First-principles data

Calculations on the (114) surface of Be2ZrGeN4 (I-42m) with r2SCAN (remark: may be polar) yield a γ<sub>surf</sub> of 2.0 J/m².
Calculations on CuK<sub>2</sub>O<sub>7</sub>V<sub>2</sub> (P-42<sub>1</sub>m) with r2SCAN+rVV10 yield an elastic shear modulus of 21 GPa and a Young modulus of 55 GPa.
With HSE06, we obtain for KSnSb (P3m1) a total magnetic moment per atom of 0.0 Bohr magnetons per atom.
Calculations on BeHfLu<sub>2</sub>Mg<sub>2</sub>O<sub>12</sub>Ti<sub>2</sub> (I4<sub>1</sub>/acd) with HSE06 yield a calculated band-gap energy of 4.2 eV.